Calculated properties

compound  space group  system  theory  remark  result
alpha-Al₂O₃  -  interstitial Ga, at the global minimum of its migration energy profile  DFT (r2SCAN)  a rival form or path lies close; not checked against measurements  lowest principal elastic dipole moment at charge +3 and E_F = E_v (positive sign: defect expands the lattice) 9.4 eV; elastic dipole P_mid (intermediate eigenvalue, positive for outward expansion of the crystal), charge +3, E_F = VBM 11.2 eV; maximum principal elastic dipole, charge +3, E_F − E_VBM = 0 (positive for expansion) 53.5 eV
diamond cubic Si  Fd-3m  Pt on Si's site, charge +1, 1 unpaired electron, no free-carrier scattering, 1e20 defects/cm³  r2SCAN + T-matrix and Boltzmann transport  this method missed its lab check on dopants that give free carriers; leaves out scattering by the defect's spin or reorientation; rough, as its electronic state depends on the k-points  κ_L (300 K, defect mass perturbation only) 59.0 W m⁻¹ K⁻¹; phonon thermal conductivity at room temperature with defect-induced force-constant changes but no mass difference 60.8 W m⁻¹ K⁻¹
clean tetragonal SrTiO₃(001) with TiO₂ as the outermost layer  -  etch step *OH + *OH → *O + H2O(g) (H2O forming from OH and a neighbouring OH; once the site has reacted with 2 HBr), 1.21 nm² supercell  r2SCAN+rVV10  -  Bader charge of the reacting H atom at the transition state 0.62 e
Cr(CO)₆ adsorbed on the clean NiAl(110) surface  -  molecular adsorbate, areal density 1.08 nm⁻²  vdW-DF2  the same calculation in r2SCAN+rVV10 missed its lab check; at best metastable, as a reacted form is lower in r2SCAN+rVV10  ΔE_ads (negative means binding) 1.01 eV
2H-MoSe₂  -  interstitial Al  r2SCAN+rVV10 with HSE06 band edges + a hydrogenic model with r2SCAN's band mass  a lower state may be missing  donor level (0/+) above E_v 1.34 eV; donor level (0/+) below E_c 0.05 eV
gaseous Ni(C2H4)(CO)  -  name: carbonyl(ethylene)nickel  B2GP-PLYP-D3(BJ)//ωB97X-D3(BJ)  not checked against measurements; the double hybrid and the other functionals disagree  vertical IP 8.72 eV; adiabatic ionisation potential (AIP) 8.41 eV
rutile-phase TiO₂  -  (110) film strained 50% of the way to the lattice of RuO2, space group Cmm2  DFT (LDA)  not checked against measurements  strain energy with respect to the stress-free structure 27.3 meV per formula unit; in-plane stress (σ_xx + σ_yy)/2 (tensile positive) 3.6 GPa; in-plane strain ε_a imposed through the basal lattice constant (tensile > 0) -1.33 %; c-parameter misfit strain imposed on the film plane (+ tensile, − compressive) 2.71 %
alpha-quartz SiO2  P3221  C on Si's site next to F on O's site, charge -1, C1 symmetry, local vibrational mode: the highest of 3, in a phonon gap  RPBE at r2SCAN's lattice  its lab check passed, but had no case like this  harmonic frequency 954 cm-1
fluorinated monoclinic HfO₂(1̄11) surface (18.3 F/nm²)  -  Hf atom (bonded to 4 Cl, and to 2 F of the surface) of intact adsorbed HfCl4, at a coverage of 0.76/nm²  PBEsol ΔSCF on r2SCAN+rVV10 geometries  not checked against measurements; the surface is metastable, as it has a lower form; partly dissociated, with a bond stretched by over 18%; a bond of the surface opens; less sure for a transition metal in a compound  Hf 4f7/2 chemical shift referenced to the hafnium atom bonded to 4 Cl in the free HfCl₄ molecule -0.69 eV
isolated neutral Si–Ru atom pair  -  minimum-energy electronic state among those found  scalar-relativistic r2SCAN  -  energy spacing of the two most stable electronic configurations identified at an interatomic distance of 0.3 Å 0.84 eV; energy spacing of the two most stable electronic configurations identified at an interatomic distance of 0.35 Å 0.52 eV; energy spacing of the two most stable electronic configurations identified at an interatomic distance of 0.4 Å 0.05 eV; energy spacing of the two most stable electronic configurations identified at an interatomic distance of 0.45 Å 0.18 eV; energy spacing of the two most stable electronic configurations identified at an interatomic distance of 0.5 Å 0.16 eV; energy spacing of the two most stable electronic configurations identified at an interatomic distance of 0.6 Å 0.45 eV
bare tungsten(110)  -  tetrakis(tert-butoxo)hafnium adsorbed on a full inhibitor layer of pyridine (bound by pyridine → C5H4N* + ½ H2; 4.7 per nm²), 1.48 nm² slab cell, gas phase at 10 Pa  transition-state theory on r2SCAN+rVV10  not checked against measurements; with estimated vibrations  log10 θ_eq of the intact molecule at 250 °C, neglecting reactions -8.8
orthorhombic N₅Ta₃  Cmcm, #63  interstitial Cl  DFT (r2SCAN)  -  QTAIM charge of the Cl atom with the defect in the +1 charge state -0.19 e; QTAIM charge of the Cl atom with the defect in the -1 charge state -0.66 e